{"compound": "Ag2MgGeTe4", "space_group": "I-42m", "system": "temperature: 900, bands: hse06, doping: 19", "method": "Boltzmann transport in two models of scattering (r²SCAN's bands fitted to HSE06's, with spin-orbit coupling)", "two-signed thermoelectric power at T = 900 K [μV/K]": -70}
{"compound": "ordered SnTe₀.₂₅Se₁.₇₅", "space_group": "R3m, no. 160", "system": "temperature: 900, bands: hse06, doping: 19", "method": "Boltzmann transport in two models of scattering (r²SCAN's bands fitted to HSE06's, with spin-orbit coupling)", "two-signed thermoelectric power at T = 900 K [μV/K]": -159}
{"compound": "Sn2TeS", "space_group": "Pmn21", "system": "temperature: 900, bands: hse06, doping: 19", "method": "Boltzmann transport in two models of scattering (r²SCAN's bands fitted to HSE06's, with spin-orbit coupling)", "two-signed thermoelectric power at T = 900 K [μV/K]": 346}
{"compound": "BiTlS₄", "space_group": "Pcca, no. 54", "system": "temperature: 900, bands: hse06, doping: 19", "method": "Boltzmann transport in two models of scattering (r²SCAN's bands fitted to HSE06's, with spin-orbit coupling)", "two-signed thermoelectric power at T = 900 K [μV/K]": -14}